formula; space group; system; method; remark; Q_eff for basal-plane diffusion via Os vacancies at 300 °C, E_f + Em [eV]; Q2V,eff (⟂ c, 300 °C), E_f,2V + Em,2V [eV]; Ea,eff(Os_i, basal, 300 °C), formation + migration [eV]
Os2Al3; I4/mmm; off-stoichiometric, +0.2 at.% Os; PBEsol + dilute-defect thermodynamics; "the same calculation in r2SCAN missed its lab check on diffusion in compounds; a lower path may exist; uses lower magnetic states in which it wasn't relaxed"; 5.02; 5.22; 6.16